DFT results

* NbWV2O8 in Cmm2, +2.4% biaxial strain in the (100) plane, other dimensions held: PBEsol average nearest-neighbor distance 1.965 Å, smallest first-neighbour distance of vanadium 1.942 Å, maximum first-shell bond length around vanadium 2.129 Å
* Cs2SnBr3I3 in R3m, #160, biaxially strained by +2% in the (11-20) plane, cell otherwise fixed: r2SCAN average nearest-neighbor distance 3.032 Å, smallest first-neighbour distance of bromine 2.641 Å, maximum first-shell bond length around bromine 2.645 Å
* Pd3Cu3Sb2 in Pmm2, #25, in the unit cell of Ag3Cu3Sb2: LDA average nearest-neighbor distance 2.641 Å, avg. 1NN shell distance (Pd site) 2.839 Å
* ordered PbS0.5Se0.5 in R-3m, #166, shear strain of +4.5% between the [1-100] and [0001] directions: PBE average nearest-neighbor distance 2.971 Å, smallest first-neighbour distance of selenium 3.033 Å, maximum first-shell bond length around selenium 3.126 Å
* FeSi-type RuGe, biaxially strained by +3% in the (001) plane, cell otherwise fixed: PBEsol average nearest-neighbor distance 2.473 Å, smallest first-neighbour distance of germanium 2.473 Å, maximum first-shell bond length around germanium 3.102 Å
* Nb2MoSi6 in C222, #21, biaxially strained by -2.25% in the (001) plane, cell otherwise fixed: r2SCAN average nearest-neighbor distance 2.535 Å, smallest first-neighbour distance of niobium 2.572 Å, maximum first-shell bond length around niobium 2.724 Å
* orthorhombic tridymite (SiO2) in C2221, +2% biaxial strain in the (001) plane, other dimensions held: PBE average nearest-neighbor distance 1.621 Å, smallest first-neighbour distance of silicon 1.615 Å, maximum first-shell bond length around silicon 1.626 Å
* EuCuP in P6_3/mmc, #194, in the unit cell of BaCuP: LDA average nearest-neighbor distance 2.670 Å, ⟨d⟩ from the Eu site to its 12 NNs 3.288 Å